First-principles data

formula & symmetry & case & theory & remark & result \\
\hline
BaAgSeF & P4/nmm & (100) surface, 6.5 Å film & DFT (PBEsol) & - & calculated direct gap Eg,dir 1.117 eV \\
ZrRuPdGa & I-4m2 & neutral Ru-on-Zr antisite, 32-atom cell & HISS & - & density of states within about 0.4 eV of the Fermi energy 0.263 states/eV per atom \\
V5Ru6Zn (010) surface & Cmmm & 12.6 Å thick layer & PET-MAD-S 1.6 (machine-learned potential) & - & specific surface energy 2.69 J/m² \\
TaRuSi (010) surface & P21/m & 5.6 Å thick layer & DFT (PBEsol) & - & specific surface energy 3.05 J/m² \\
La2Pd6Al & R-3m & - & DFT (PBEsol) & - & ΔHf -0.84 eV atom⁻¹ \\
SrLaIr2Ga2 & P-3m1 & platinum on the iridium site (PtIr), 1/8 substitution & r²SCAN+SOC & doubtful: it includes the strain energy of another functional's geometry & energy of substitution -0.96 eV \\
Hf5Si4 & P41212 & - & optPBE-vdW & doubtful: it includes the strain energy of another functional's geometry & ΔHf -0.73 eV atom⁻¹ \\
Mg2Pt3Al (010) surface & Cmmm & 18.5 Å thick layer & DFT (r2SCAN) & - & average nearest-neighbor distance ⟨dNN⟩ 2.651 Å; film thickness measured between the outermost atomic centers 16.96 Å; shortest nearest-neighbor distance 2.539 Å \\
LiYbS2 & R-3m & Cl substituting for S, 1 in 14 & DFT (PBEsol) & - & energy of substitution -1.65 eV \\
ZrMoWO8 & Cc & - & DFT (PBEsol) & - & volume per atom 12.8 Å3/atom \\
RhIn2 & I4/mcm & - & DFT (PBEsol) & - & lowest Γ-point phonon frequency excluding acoustic modes (imaginary reported as negative) 74.08 cm-1 \\
BeZnSn2As4 (100) surface & I-42m & 11.5 Å thick layer & DFT (PBEsol) & - & specific surface energy 0.89 J/m² \\
Sc2Nb3Ge3 & Amm2 & Sb substituting for Ge (site 2 of 4), 1 in 12 & hybrid DFT (HSE06) & - & density of states within about 0.4 eV of the Fermi energy 0.402 states/eV per atom \\
Zr4C2TeSe (11-20) surface & P-6m2 & 3.5 Å thick layer & HSEsol & - & density of states within about 0.2 eV of the Fermi energy 0.589 states/eV per atom \\
Cs2Ni3S4 & P63/mmc & bismuth on the nickel site (BiNi), 1/12 substitution & BLYP & doubtful: the moment doesn't fit the electron count, so bands are partly filled on this k-mesh & net spin magnetisation per cell 0.608 μB; max. atomic spin moment ms 0.178 μB \\
zinc-blende cadmium(II) sulfide & F-43m & lutetium on the cadmium site (LuCd), 1/16 substitution & DFT (PBEsol) & doubtful & energy of substitution -1.79 eV \\
Sc5CO5 (100) surface & C2/m & 9.4 Å thick layer & HSEsol & - & WF 2.01 eV \\
YNi4As2 & P42/mnm & - & DFT (r2SCAN) & - & volume per atom 13.9 Å3/atom \\
WTi5C4Si2 & P3m1 & neutral titanium vacancy defect (VTi) (site 3 of 5), 48-atom host supercell, chemical potentials taken from the elemental phases & hybrid DFT (HSE06) & doubtful: it includes the strain energy of another functional's geometry & formation energy E_f 5.92 eV \\
Sr2Mg5In3 & P-4m2 & neutral indium-on-magnesium antisite (InMg) (site 4 of 4), 30-atom host supercell, chemical potentials taken from the elemental phases & DFT (LDA) & doubtful: it includes the strain energy of another functional's geometry & formation energy E_f -0.77 eV \\
Sr2HfPbO6 (010) surface & P21/c & 5.9 Å thick layer & HISS & - & EA 2.58 eV \\
Ga2In2P3As & Cmm2 & - & hybrid DFT (HSE06) & - & density 4.750 g/cm³; average nearest-neighbor distance ⟨dNN⟩ 2.440 Å; lattice parameter a 8.061 Å; cell length b 8.086 Å; lattice parameter c 5.760 Å; In–neighbour distance averaged over the 4 closest atoms 2.548 Å \\
Na4Cd4P2BiSb & Pm & - & DFT (PBEsol) & - & density 5.233 g/cm³; average nearest-neighbor distance ⟨dNN⟩ 2.787 Å; lattice parameter a 8.146 Å; cell length b 4.724 Å; lattice parameter c 8.174 Å; lattice angle β of the conventional cell 109.5 degrees \\
β-Ga2Se3 & Cc & Ti substituting for Ga (site 2 of 2), 1 in 12 & PET-OMat-S+D3(BJ) (machine-learned potential) & - & energy of substitution -0.29 eV \\
Ca3InN3 & Cmcm & - & vdW-DF-C09 & - & calculated direct gap Eg,dir 0.168 eV \\
Mg6GaSn & P4/mmm & - & MS0 & - & density of states within about 0.4 eV of the Fermi energy 0.368 states/eV per atom \\
Mg4NiCu & P4/mcc & (101) surface, 4.0 Å film & TM & - & WF 3.53 eV \\
InGaAl3P5 & Cm & neutral gallium-on-aluminum antisite (GaAl) (site 1 of 3), 30-atom simulation cell & GW (G0W0@PBEsol) & - & calculated largest eigenvalue gap in the neighborhood of the Fermi level 1.631 eV; calculated E_LUMO − E_HOMO 1.631 eV \\
indium vanadate-V & - & phosphorus on the indium site (P_In), 1/4 substitution & GW (G0W0@r²SCAN) & - & calculated largest eigenvalue gap in the neighborhood of the Fermi level 2.340 eV; calculated E_LUMO − E_HOMO 1.332 eV \\
CsHO & Pnma & - & DFT (PBEsol) & - & calculated band gap 3.93 eV \\
Fe3Nb3SO11 & P1 & small pair separation & DFT (PBEsol) & not the ground state & net spin magnetisation per cell 28 μB; max. atomic spin moment ms 3.732 μB \\
SrCaBi6 & P4/mmm & germanium on the bismuth site (GeBi) (next to 8 Bi and 4 Sr), 1/24 substitution & LAK & doubtful & density of states within about 0.4 eV of the Fermi energy 0.479 states/eV per atom \\